{"compound": "3R-AgNiO2", "space_group": "R-3m", "method": "r²SCAN+U", "remark": "has imaginary modes", "maximum imaginary frequency in the phonon spectrum (given as negative) [cm^-1]": -64}
{"compound": "KCoP3O9", "space_group": "P-6c2", "method": "r²SCAN+U", "remark": "has imaginary modes", "maximum imaginary frequency in the phonon spectrum (given as negative) [cm^-1]": -38, "highest phonon frequency ω_max [cm^-1]": 1346}
{"compound": "CaMn2F10", "space_group": "C2", "method": "r²SCAN+U", "remark": "has imaginary modes", "maximum imaginary frequency in the phonon spectrum (given as negative) [cm^-1]": -52, "highest phonon frequency ω_max [cm^-1]": 774, "highest LO phonon frequency at Γ [cm^-1]": 774}
{"compound": "InMnSe3Y", "space_group": "Cmcm, #63", "method": "r²SCAN+rVV10", "remark": "has imaginary modes", "maximum imaginary frequency in the phonon spectrum (given as negative) [cm^-1]": -17, "highest phonon frequency ω_max [cm^-1]": 264, "highest LO phonon frequency at Γ [cm^-1]": 263}
{"compound": "KDP-type AsH6NO4", "method": "r²SCAN", "remark": "has imaginary modes", "maximum imaginary frequency in the phonon spectrum (given as negative) [cm^-1]": -789, "highest phonon frequency ω_max [cm^-1]": 3463, "highest LO phonon frequency at Γ [cm^-1]": 3463}
{"compound": "Ba5O21Si8", "space_group": "C2/c, #15", "method": "r²SCAN", "remark": "has imaginary modes", "maximum imaginary frequency in the phonon spectrum (given as negative) [cm^-1]": -58, "highest phonon frequency ω_max [cm^-1]": 1201, "highest LO phonon frequency at Γ [cm^-1]": 1201}
{"compound": "trigonal ErK3O8V2", "method": "r²SCAN", "remark": "has imaginary modes", "maximum imaginary frequency in the phonon spectrum (given as negative) [cm^-1]": -49, "highest phonon frequency ω_max [cm^-1]": 1012, "highest LO phonon frequency at Γ [cm^-1]": 1011}
{"compound": "Al6MoO16Sr4", "space_group": "I-4m2, #119", "method": "r²SCAN", "remark": "has imaginary modes", "maximum imaginary frequency in the phonon spectrum (given as negative) [cm^-1]": -43, "highest phonon frequency ω_max [cm^-1]": 997, "highest LO phonon frequency at Γ [cm^-1]": 986}
{"compound": "Ag3F5", "space_group": "C2/m, #12", "method": "r²SCAN", "remark": "has imaginary modes", "maximum imaginary frequency in the phonon spectrum (given as negative) [cm^-1]": -56}
{"compound": "SrV6O11", "space_group": "Cmcm", "method": "r²SCAN+U", "remark": "has imaginary modes", "maximum imaginary frequency in the phonon spectrum (given as negative) [cm^-1]": -587}
{"compound": "spinel S2Ti", "method": "r²SCAN", "remark": "has imaginary modes", "maximum imaginary frequency in the phonon spectrum (given as negative) [cm^-1]": -60}
{"compound": "O4Tl2W", "space_group": "P-3m1, #164", "method": "r²SCAN", "remark": "has imaginary modes", "maximum imaginary frequency in the phonon spectrum (given as negative) [cm^-1]": -72, "highest phonon frequency ω_max [cm^-1]": 945}
{"compound": "Ba2Zn3As2O2", "space_group": "I4/mmm", "method": "r²SCAN", "remark": "has imaginary modes", "maximum imaginary frequency in the phonon spectrum (given as negative) [cm^-1]": -259, "highest phonon frequency ω_max [cm^-1]": 494, "highest LO phonon frequency at Γ [cm^-1]": 409}
{"compound": "Sr2CrSbO6", "space_group": "C2/m", "method": "r²SCAN+U", "remark": "has imaginary modes", "maximum imaginary frequency in the phonon spectrum (given as negative) [cm^-1]": -20, "highest phonon frequency ω_max [cm^-1]": 796}
{"compound": "BaInO6SbSr", "space_group": "F-43m, #216", "method": "r²SCAN", "remark": "has imaginary modes", "maximum imaginary frequency in the phonon spectrum (given as negative) [cm^-1]": -126, "highest phonon frequency ω_max [cm^-1]": 784}
{"compound": "Ag2F6Se", "space_group": "C2/m, #12", "method": "r²SCAN", "remark": "has imaginary modes", "maximum imaginary frequency in the phonon spectrum (given as negative) [cm^-1]": -175, "highest phonon frequency ω_max [cm^-1]": 520}
{"compound": "KTl2InF6", "space_group": "I4/m", "method": "r²SCAN", "remark": "has imaginary modes", "maximum imaginary frequency in the phonon spectrum (given as negative) [cm^-1]": -42, "highest phonon frequency ω_max [cm^-1]": 492}
{"compound": "Al3F12KRb2", "space_group": "R-3m, #166", "method": "r²SCAN", "remark": "has imaginary modes", "maximum imaginary frequency in the phonon spectrum (given as negative) [cm^-1]": -28, "highest phonon frequency ω_max [cm^-1]": 803, "highest LO phonon frequency at Γ [cm^-1]": 803}
{"compound": "gamma-F6H8N2Si", "method": "r²SCAN+rVV10", "remark": "has imaginary modes", "maximum imaginary frequency in the phonon spectrum (given as negative) [cm^-1]": -187, "highest phonon frequency ω_max [cm^-1]": 3524, "highest LO phonon frequency at Γ [cm^-1]": 3524}
{"compound": "HfGe2F8", "space_group": "C2/m", "method": "r²SCAN+rVV10", "remark": "has imaginary modes", "maximum imaginary frequency in the phonon spectrum (given as negative) [cm^-1]": -52, "highest phonon frequency ω_max [cm^-1]": 620, "highest LO phonon frequency at Γ [cm^-1]": 619}
{"compound": "CsGaHO10P3", "space_group": "C2, #5", "method": "r²SCAN", "remark": "has imaginary modes", "maximum imaginary frequency in the phonon spectrum (given as negative) [cm^-1]": -385, "highest phonon frequency ω_max [cm^-1]": 1379, "highest LO phonon frequency at Γ [cm^-1]": 1379}
{"compound": "GaTa4Te4Se4", "space_group": "F-43m", "method": "r²SCAN+rVV10", "remark": "has imaginary modes", "maximum imaginary frequency in the phonon spectrum (given as negative) [cm^-1]": -217, "highest phonon frequency ω_max [cm^-1]": 269}
{"compound": "Sr7ZrSi6O21", "space_group": "R-3", "method": "r²SCAN", "remark": "has imaginary modes", "maximum imaginary frequency in the phonon spectrum (given as negative) [cm^-1]": -51, "highest phonon frequency ω_max [cm^-1]": 1070, "highest LO phonon frequency at Γ [cm^-1]": 1067}
{"compound": "orthorhombic perovskite LaMnO3", "method": "r²SCAN+U", "remark": "has imaginary modes", "maximum imaginary frequency in the phonon spectrum (given as negative) [cm^-1]": -121}
{"compound": "rhombohedral alite (Ca3O5Si)", "method": "r²SCAN", "remark": "has imaginary modes", "maximum imaginary frequency in the phonon spectrum (given as negative) [cm^-1]": -40, "highest phonon frequency ω_max [cm^-1]": 1039, "highest LO phonon frequency at Γ [cm^-1]": 1038}
{"compound": "TlScMo2O8", "space_group": "P-3m1", "method": "r²SCAN", "remark": "has imaginary modes", "maximum imaginary frequency in the phonon spectrum (given as negative) [cm^-1]": -18, "highest phonon frequency ω_max [cm^-1]": 986}
{"compound": "Cr2O7Ti2", "space_group": "C2/m, #12", "method": "r²SCAN+U", "remark": "has imaginary modes", "maximum imaginary frequency in the phonon spectrum (given as negative) [cm^-1]": -47, "highest phonon frequency ω_max [cm^-1]": 1067, "highest LO phonon frequency at Γ [cm^-1]": 1067}
{"compound": "C16H20CuN4O6", "space_group": "P-1", "method": "r²SCAN+rVV10", "remark": "has imaginary modes", "maximum imaginary frequency in the phonon spectrum (given as negative) [cm^-1]": -470, "highest phonon frequency ω_max [cm^-1]": 3772, "highest LO phonon frequency at Γ [cm^-1]": 3772}
{"compound": "Nd4Ni3O8", "space_group": "I4/mmm, #139", "method": "r²SCAN+U", "remark": "has imaginary modes", "maximum imaginary frequency in the phonon spectrum (given as negative) [cm^-1]": -81, "highest phonon frequency ω_max [cm^-1]": 633, "highest LO phonon frequency at Γ [cm^-1]": 608}
{"compound": "BaCaTaN3", "space_group": "Cmcm", "method": "r²SCAN", "remark": "has imaginary modes", "maximum imaginary frequency in the phonon spectrum (given as negative) [cm^-1]": -77, "highest phonon frequency ω_max [cm^-1]": 834, "highest LO phonon frequency at Γ [cm^-1]": 832}
{"compound": "Cl5FrTl4", "space_group": "Immm, #71", "method": "r²SCAN+rVV10", "remark": "has imaginary modes", "maximum imaginary frequency in the phonon spectrum (given as negative) [cm^-1]": -28, "highest phonon frequency ω_max [cm^-1]": 189, "highest LO phonon frequency at Γ [cm^-1]": 189}
{"compound": "AgBaO6Se2", "space_group": "C2/c, #15", "method": "r²SCAN", "remark": "has imaginary modes", "maximum imaginary frequency in the phonon spectrum (given as negative) [cm^-1]": -66}